Calculated properties

Task: estimate the r2SCAN result for Al17P6 (P-4m2).
Answer: modulus of elasticity in shear 42 GPa and Young's modulus 108 GPa

Q: What does r²SCAN+rVV10 give for K2BeSe2 (Ibam)?
A: The modulus of elasticity in shear is 14 GPa and the Young's modulus is 36 GPa.